[r2SCAN] BiTi2O6 in No. 162: ΔHf = -2.37 eV/atom
[r2SCAN+rVV10] SbTe3 in P4/mmm: crystal density = 6.69 g/cm³, formation energy with respect to competing phases = 124 meV atom⁻¹, cohesive energy (E_coh) = 2.53 eV/atom, density of states at the Fermi level = 0.57 per eV per atom